DFT results

1. Y2PdAl6 (space group P-3m1): r²SCAN absorption of a small sphere in water (400 to 700 nm) 14 μm²/μm³, absorption of a small sphere in water (700 to 1350 nm) 4.5 μm²/μm³
2. ScCdSn (space group Cmmm): r²SCAN absorption of a small sphere in water (400 to 700 nm) 13 μm²/μm³, absorption of a small sphere in water (700 to 1350 nm) 4.4 μm²/μm³
3. Ca5Ga4 (space group C2/m): r²SCAN absorption of a small sphere in water (400 to 700 nm) 27 μm²/μm³, absorption of a small sphere in water (700 to 1350 nm) 7.1 μm²/μm³
4. Sr2CaAu6 (space group P6/mmm): r²SCAN absorption of a small sphere in water (400 to 700 nm) 23 μm²/μm³, absorption of a small sphere in water (700 to 1350 nm) 14 μm²/μm³
5. La3Ni3Si (space group C2/m): r²SCAN absorption of a small sphere in water (400 to 700 nm) 17 μm²/μm³, absorption of a small sphere in water (700 to 1350 nm) 5.4 μm²/μm³
6. ScMg5Pt6 (space group Cmmm): r²SCAN absorption of a small sphere in water (400 to 700 nm) 19 μm²/μm³, absorption of a small sphere in water (700 to 1350 nm) 3.9 μm²/μm³
7. Y2RhPt (space group Fm-3m): r²SCAN absorption of a small sphere in water (400 to 700 nm) 28 μm²/μm³, absorption of a small sphere in water (700 to 1350 nm) 5.7 μm²/μm³
8. InGa3Sn2 (space group Cmcm): r²SCAN absorption of a small sphere in water (400 to 700 nm) 7.0 μm²/μm³, absorption of a small sphere in water (700 to 1350 nm) 1.4 μm²/μm³